First-principles data

Compound, Symmetry, Case, Method, Remark, Energy of defect formation with the Fermi level at the gap centre [eV]
HfZrO4 (hafnium zirconium oxide), "Cmmm, no. 65", "substitutional cobalt on the zirconium site, optimal growth conditions for doping, Co at -1.77 eV and Zr at -9.04 eV on a chemical-potential scale where the pure elements are 0", r²SCAN with HSE06 band edges, the host itself is unstable; the chemical potentials are unsure; not checked against measurements, 0.60